NbFe3Ni12 (Im-3m) by r2SCAN -> magnetic moment 1.0 μB per atom
Ca3As2P (P-62m) by r2SCAN+rVV10 -> magnetic moment 0.0 μB per atom
cubic double perovskite Sr2CrTaO6 by r2SCAN -> magnetic moment 0.0 μB per atom
β-lead(II) oxide by rev-vdW-DF2 -> magnetic moment 0.0 μB per atom
cubic calcium titanate by r2SCAN -> magnetic moment 0.0 μB per atom
AgCuZnSiTe4 (I-4) by HSE06 -> magnetic moment 0.0 μB per atom
Ni2PdSi (P4/mmm) by r2SCAN -> magnetic moment 0.0 μB per atom
ordered Ga0.5Al0.5Sb0.5As0.5 (R3m) by r2SCAN+rVV10 -> magnetic moment 0.0 μB per atom
La2ZrO5 (Pnma) by HSE06 -> magnetic moment 0.0 μB per atom
MnSc2O4 (Fd-3m) by r2SCAN+U -> magnetic moment 0.0 μB per atom
PrCd3P3 (P63/mmc) by HSE06 (remark: 4f moments left out) -> magnetic moment 0.0 μB per atom
ordered Ba0.2Sr0.8O (C2/m) by r2SCAN -> magnetic moment 0.0 μB per atom